Task: estimate the r²SCAN result for copper incorporated on the aluminum sublattice in alpha-Al2O3 (R-3c) (in its lowest form at each charge) (remark: not checked against measurements).
Answer: relaxation volume (charge state -2, electron reservoir at the VBM) 9.2 Å³, relaxation volume for q = -2, EF at the CBM -6.7 Å³, slope of defect formation energy vs. (001) biaxial tensile strain, charge state -2, Fermi level at VBM -427 meV/% and strain derivative of the defect formation energy under uniaxial tension along [100], charge state -2, Fermi level at the VBM -150 meV/%

Q: What does scalar-relativistic r2SCAN give for the Zn + Pb system (two neutral atoms in free space) (lowest electronic state found, relative to the separate atoms) (remark: not checked against measurements; lacks spin-orbit coupling, which matters here)?
A: The E_int at R = 1.8 Å is 5.339 eV, the E_int at R = 2 Å is 1.614 eV, the E_int at R = 2.2 Å is 0.025 eV and the E_int at R = 2.4 Å is -0.585 eV.

Q: What does rev-vdW-DF2 give for the reaction Ru(Me-amd)2* + O* → Ru(Me-amd)* + CH3NC(CH3)(O)NCH3* on Ru(10-11) (Me-amd: N,N'-dimethylacetamidinate) (remark: this method puts whole depositions too far uphill)?
A: The ΔE of reaction with adsorbates at infinite separation is 1.27 eV.

Q: What does LAK on r2SCAN+rVV10 geometries give for 2H-WS2 (P63/mmc) with 6.25% of the S atoms replaced by As (2.3×10²¹ cm⁻³) (bulk layered crystal, periodic array of neutral dopants, at the undoped r2SCAN+rVV10 lattice, no spin-orbit coupling) (remark: not checked against measurements)?
A: The depth of EF below the valence-band edge for rigid undoped-host bands with the same hole count is 0.759 eV and the Fermi-level DOS of the undoped crystal in the rigid-band approximation (RBA) at the same hole density p is 9.1e+21 per eV per cm³.

Task: estimate the PBE0-D3(BJ)/SMD//B3LYP-D4 result for the reaction HF + Si(OH)3(OP(O)(OH)2) → P(O)F(OH)2 + Si(OH)4 in aqueous solution (undissociated molecules at 1 mol/L in pure water, no explicit solvent) (remark: checked against only a few measurements; the continuum hydrates HF too weakly).
Answer: Gibbs free energy of reaction at 25 °C -13.6 kJ mol⁻¹

Q: What does CCSD(T)//ωB97X-D3(BJ) give for the gas-phase reaction between MoI4 and atomic H yielding MoI3 and HI by abstraction (remark: the same calculation in ωB97M-V missed its lab check on activation energies; a lower saddle may exist; its basis overbinds saddles with such heavy atoms, so the barrier is probably too low)?
A: The transition-state enthalpy relative to the free reactants at 298 K for the quartet pathway is -62.1 kJ mol⁻¹.

Q: What does RPBE on rescaled r2SCAN geometries give for a neutral vacant osmium site in OsAl (Pm-3m) (removed Os referred to the pure element) (remark: not checked against measurements)?
A: The ΔEf is 1.30 eV.

Task: estimate the r2SCAN+rVV10 result for alpha-cristobalite SiO2(101) bearing 4.9 × 10¹⁴ F atoms/cm², after subsequent adsorption of 1.2 × 10¹⁴ HF molecules/cm² (1.63 nm² cell) (remark: a rebuilt layer, which a real surface needn't reach).
Answer: q_F from Bader charge analysis, averaged over added F with 1 Si in the first coordination shell -0.87 e and mean F-Si bond length for added F bonded to 1 Si 1.573 Å